* amorphous GaZnO_x (Ga/Zn = 1/1), Ga atom (bonded to 4 O; 3.72 Å from the defect) at an O vacancy holding two H (charge 0; as two H on metals; the missing O was bonded to 2 Ga and 1 Zn; nearest metals Ga at 1.8 Å, Zn at 2.0 Å, Zn at 3.0 Å, Zn at 3.1 Å and Ga at 3.2 Å): DFT-r2SCAN (remark: such values missed their lab check; a learned potential made the glass; includes a lasting rearrangement of the glass) quadrupole coupling C_Q of ⁷¹Ga -15.9 MHz, field-gradient asymmetry η 0.53
* amorphous mixed oxide of indium, gallium and zinc in the atomic proportions 2:3:1, Ga atom (bonded to 4 O; 3.09 Å from the defect) at interstitial H (charge -1; as H on metal; nearest metals Zn at 1.6 Å, Zn at 1.8 Å, In at 2.6 Å, Ga at 3.1 Å and Ga at 3.4 Å): LAK on r2SCAN geometries (remark: such values missed their lab check; a learned potential made the glass; usually not the lowest form at this charge; includes a lasting rearrangement of the glass) quadrupole coupling C_Q of ⁷¹Ga 19.1 MHz
* amorphous InGaO_x (In/Ga = 1/5), Ga atom (bonded to 5 O at 1.88 to 2.13 Å), pristine structure from quench run 8: DFT-r2SCAN (remark: such values missed their lab check; a learned potential made the glass) quadrupole coupling C_Q of ⁷¹Ga 13.5 MHz, field-gradient asymmetry η 0.47
* amorphous Ga2O3, Ga atom (bonded to 5 O; 3.22 Å from the defect) at interstitial H (charge -1; as a hydroxyl; nearest metals Ga at 2.5 Å, Ga at 2.5 Å, Ga at 2.7 Å, Ga at 3.2 Å and Ga at 3.2 Å): DFT-r2SCAN (remark: such values missed their lab check; a learned potential made the glass; metals trap two of the electrons) quadrupole coupling C_Q of ⁷¹Ga -18.8 MHz, field-gradient asymmetry η 0.59
* amorphous GaZnO_x (Ga/Zn = 5/1), Ga atom (bonded to 4 O; 3.14 Å from the defect) at an O vacancy (charge 0; the missing O was bonded to 3 Ga; nearest metals Ga at 1.5 Å, Ga at 1.6 Å, Ga at 2.2 Å, Ga at 3.1 Å and Zn at 3.5 Å): HSE06 on r2SCAN geometries (remark: such values missed their lab check; a learned potential made the glass) quadrupole coupling C_Q of ⁷¹Ga 10.1 MHz
* amorphous GaZnO_x (Ga/Zn = 2/1), Ga atom (bonded to 4 O at 1.80 to 1.92 Å), pristine structure from quench run 6: HSE06 on r2SCAN geometries (remark: such values missed their lab check; a learned potential made the glass) quadrupole coupling C_Q of ⁷¹Ga -24.5 MHz
* amorphous mixed oxide of indium, gallium and zinc in the atomic proportions 1:4:1, Ga atom (bonded to 5 O; 3.61 Å from the defect) at interstitial H (charge +1; as a hydroxyl; nearest metals Ga at 2.4 Å, Zn at 2.5 Å, Ga at 3.1 Å, Ga at 3.2 Å and Ga at 3.3 Å): LAK on r2SCAN geometries (remark: such values missed their lab check; a learned potential made the glass; includes a lasting rearrangement of the glass) quadrupole coupling C_Q of ⁷¹Ga 7.4 MHz
* amorphous InGaO_x (In/Ga = 1/2), Ga atom (bonded to 4 O; 3.00 Å from the defect) at interstitial H (charge +1; as a hydroxyl; nearest metals Ga at 2.3 Å, Ga at 2.7 Å, In at 2.7 Å, Ga at 2.8 Å and Ga at 2.9 Å): LAK on r2SCAN geometries (remark: such values missed their lab check; a learned potential made the glass; includes a lasting rearrangement of the glass) quadrupole coupling C_Q of ⁷¹Ga 7.7 MHz